When AsCuS4Sn (Imma, #74) is calculated with r2SCAN meta-GGA, the cell parameter a is 7.319 Å, the cell parameter along the b axis is 7.502 Å and the lattice parameter c is 10.31 Å.
We ran r2SCAN meta-GGA on a sodium atom occupying a strontium lattice site (Na_Sr) in Ga4IrRh2Sr (R-3m, #166) (substitution level 1/4) and found that its cell parameter a is 4.192 Å, its lattice parameter c is 27.96 Å, its average of the 6 shortest interatomic distances from the doping site is 3.149 Å and its per-atom volume change ΔV/V0 is -0.725 %.
We ran DFT (PBEsol) on a slab model of the (110) surface of CoGaSc2 (~9 Å thick) (remark: not the ground state) and found that its cell parameter a is 4.524 Å, its cell parameter along the b axis is 6.398 Å, its mean distance to the closest neighbouring atom is 2.539 Å and its thickness between the outermost atoms is 7.161 Å.
We ran r2SCAN meta-GGA on Pb substituting for Ga (site 4 of 4) in Ga4BNP4 (R3m) (1 in 12) and found that its cell parameter a is 3.646 Å, its lattice parameter c is 44.70 Å, its average of the 4 shortest interatomic distances from the doping site is 2.555 Å and its per-atom volume change ΔV/V0 is 2.993 %.
When a tantalum atom occupying a zirconium lattice site (Ta_Zr) (14-fold site) in In2NZr4 (I41/amd, #141) (substitution level 1/16) is calculated with r2SCAN meta-GGA, the cell parameter a is 4.380 Å, the lattice parameter c is 28.30 Å, the average of the 2 shortest interatomic distances from the doping site is 2.114 Å and the per-atom volume change ΔV/V0 is -0.846 %.
Experimentally, Nb3Bi (Pm-3n) has a = 5.32 Å (A15, high-pressure synthesised). When Nb3Bi (Pm-3n) is calculated with r2SCAN meta-GGA, the cell parameter a is 5.352 Å.
When a calcium atom occupying a strontium lattice site (Ca_Sr) (next to 4 Rh and 4 Si) in GeRh2SiSr2 (P4mm, #99) (substitution level 1/8) is calculated with DFT (PBEsol), the cell parameter a is 4.092 Å, the lattice parameter c is 8.269 Å, the average of the 8 shortest interatomic distances from the doping site is 3.114 Å and the per-atom volume change ΔV/V0 is -2.191 %.
We ran HSE06 hybrid DFT on a selenium atom occupying a tellurium lattice site (Se_Te) in Cu2HfRb2Te4 (C222, #21) (substitution level 1/16) and found that its cell parameter a is 6.253 Å, its cell parameter along the b axis is 14.93 Å, its lattice parameter c is 6.252 Å, its average of the 3 shortest interatomic distances from the doping site is 2.533 Å and its per-atom volume change ΔV/V0 is -0.852 %.
We ran r2SCAN meta-GGA on Zn substituting for In (site 2 of 3) in In3Ga5N8 (Cm) (1 in 6) and found that its cell parameter a is 10.74 Å, its cell parameter along the b axis is 6.560 Å, its lattice parameter c is 5.734 Å, its average of the 4 shortest interatomic distances from the doping site is 2.036 Å and its per-atom volume change ΔV/V0 is -1.686 %.
When Bi substituting for Mo (site 2 of 3) in WMo3S7Te (Pm) (1 in 12) is calculated with r2SCAN+D3(BJ), the cell parameter a is 5.640 Å, the cell parameter along the b axis is 3.270 Å, the lattice parameter c is 12.65 Å, the average of the 6 shortest interatomic distances from the doping site is 2.711 Å and the per-atom volume change ΔV/V0 is 2.846 %.
We ran r2SCAN meta-GGA on a titanium atom occupying a scandium lattice site (Ti_Sc) in Sc4Zr (C2/m, #12) (substitution level 1/24) and found that its cell parameter a is 10.24 Å, its cell parameter along the b axis is 4.571 Å, its lattice parameter c is 7.264 Å, its average of the 12 shortest interatomic distances from the doping site is 3.182 Å and its per-atom volume change ΔV/V0 is -1.135 %.
We ran r2SCAN meta-GGA on Sc3Si2 (P4/mbm, #127) and found that its cell parameter a is 7.006 Å and its lattice parameter c is 3.950 Å.
When C2NbTa (R-3m, #166) is calculated with r2SCAN meta-GGA, the cell parameter a is 3.163 Å and the lattice parameter c is 31.02 Å.
We ran r2SCAN meta-GGA on Cu6InSn (P-6m2) (remark: doubtful: the k-mesh, or the interpolation on it, may be too coarse) and found that its cell parameter a is 5.459 Å and its lattice parameter c is 4.323 Å.
When N substituting for S in AgSbS (Pnma) (1 in 8) is calculated with r2SCAN meta-GGA, the cell parameter a is 12.25 Å, the cell parameter along the b axis is 4.216 Å, the lattice parameter c is 6.072 Å, the average of the 4 shortest interatomic distances from the doping site is 2.146 Å and the per-atom volume change ΔV/V0 is -3.796 %.
When In3Pd2 (P-3m1) is measured, a = 4.52, c = 5.49 Å (D5_13). We ran r2SCAN meta-GGA on In3Pd2 (P-3m1, #164) and found that its cell parameter a is 4.548 Å and its lattice parameter c is 5.573 Å.
We ran r2SCAN meta-GGA on a zinc atom occupying an aluminum lattice site (Zn_Al) (next to 1 As, 1 Ga and 2 P) in Al3As3Ga5P5 (P1, #1) (substitution level 1/6) and found that its cell parameter a is 3.883 Å, its cell parameter along the b axis is 6.794 Å, its lattice parameter c is 13.27 Å, its average of the 4 shortest interatomic distances from the doping site is 2.392 Å and its per-atom volume change ΔV/V0 is -0.448 %.
We ran r2SCAN meta-GGA on Ni6Pd (I4/mmm, #139) and found that its cell parameter a is 2.540 Å and its lattice parameter c is 24.38 Å.
When a chlorine atom occupying a sulfur lattice site (Cl_S) (3-fold site) in Ag2S6SbV3 (P31m, #157) (substitution level 1/18) is calculated with r2SCAN meta-GGA, the cell parameter a is 5.469 Å, the lattice parameter c is 8.201 Å, the average of the 3 shortest interatomic distances from the doping site is 2.384 Å and the per-atom volume change ΔV/V0 is 0.565 %.
We ran r2SCAN meta-GGA on an indium atom occupying a tin lattice site (In_Sn) (site 1 of 3) in HfO8Sn3 (Cm, #8) (substitution level 1/9) and found that its cell parameter a is 15.22 Å, its cell parameter along the b axis is 3.209 Å, its lattice parameter c is 10.70 Å, its average of the 6 shortest interatomic distances from the doping site is 2.150 Å and its per-atom volume change ΔV/V0 is 1.174 %.
We ran r2SCAN meta-GGA on a silver atom occupying a palladium lattice site (Ag_Pd) in Be12Pd (I4/mmm, #139) (substitution level 1/4) and found that its cell parameter a is 7.280 Å, its lattice parameter c is 4.197 Å, its average of the 20 shortest interatomic distances from the doping site is 2.708 Å and its per-atom volume change ΔV/V0 is 1.038 %.
When cesium trifluoromethanolate (P21/c, #14) is calculated with HSE06 hybrid DFT, the cell parameter a is 6.051 Å, the cell parameter along the b axis is 7.912 Å, the lattice parameter c is 9.611 Å and the interaxial angle β in the conventional cell is 91.14 deg.
When a fluorine atom occupying an oxygen lattice site (F_O) (next to 1 Ni and 3 Sc) in CaNiO8Sc4 (R3m, #160) (substitution level 1/16) is calculated with r2SCAN meta-GGA, the cell parameter a is 6.356 Å, the lattice parameter c is 15.14 Å, the average of the 4 shortest interatomic distances from the doping site is 2.341 Å and the per-atom volume change ΔV/V0 is 1.173 %.
We ran r2SCAN+rVV10 on MoNbSe2Te2 (P-6m2, #187) and found that its cell parameter a is 3.504 Å and its lattice parameter c is 13.48 Å.
When La4Y4Sc (I4/mmm) is calculated with DFT (PBEsol), the cell parameter a is 10.63 Å, the lattice parameter c is 5.069 Å, the density ρ is 5.546 g/cm³, the mean distance to the closest neighbouring atom is 3.498 Å and the minimum nearest-neighbour distance is 3.450 Å.
We ran r2SCAN meta-GGA on a ruthenium atom occupying a tin lattice site (Ru_Sn) in fluorite-type PtSn2 (Fm-3m, #225) (substitution level 1/16) and found that its cell parameter a is 6.432 Å, its average of the 4 shortest interatomic distances from the doping site is 2.814 Å and its per-atom volume change ΔV/V0 is -2.261 %.
When a platinum atom occupying a copper lattice site (Pt_Cu) in BiCu4Mg (F-43m, #216) (substitution level 1/16) is calculated with r2SCAN meta-GGA, the cell parameter a is 7.184 Å, the average of the 6 shortest interatomic distances from the doping site is 2.619 Å and the per-atom volume change ΔV/V0 is 1.035 %.
When a lithium atom occupying a platinum lattice site (Li_Pt) in tetragonal diplatinum silicide (substitution level 1/32) is calculated with r2SCAN meta-GGA, the cell parameter a is 3.941 Å, the lattice parameter c is 5.960 Å, the average of the 10 shortest interatomic distances from the doping site is 2.688 Å and the per-atom volume change ΔV/V0 is -0.184 %.
We ran r2SCAN meta-GGA on BiHfSbZr (P-3m1, #164) and found that its cell parameter a is 4.158 Å, its lattice parameter c is 13.59 Å, its density ρ is 9.804 g/cm³, its mean distance to the closest neighbouring atom is 2.895 Å and its minimum nearest-neighbour distance is 2.852 Å.
When As substituting for V in VPt3 (Pm-3m) (25% As) is calculated with r2SCAN meta-GGA, the cell parameter a is 3.920 Å, the average of the 12 shortest interatomic distances from the doping site is 2.804 Å and the per-atom volume change ΔV/V0 is 1.482 %.
When zinc at a substitutional site (Zn_Ru) in hcp elemental ruthenium (substitution level 1/36) is calculated with r2SCAN meta-GGA, the cell parameter a is 2.701 Å, the lattice parameter c is 4.273 Å, the average of the 12 shortest interatomic distances from the doping site is 2.703 Å and the per-atom volume change ΔV/V0 is 0.080 %.
We ran r2SCAN meta-GGA on a chlorine atom occupying a selenium lattice site (Cl_Se) in Hg2SeTe3Zn2 (R3m, #160) (substitution level 1/4) and found that its cell parameter a is 4.481 Å, its lattice parameter c is 43.22 Å, its average of the 4 shortest interatomic distances from the doping site is 3.062 Å and its per-atom volume change ΔV/V0 is 2.902 %.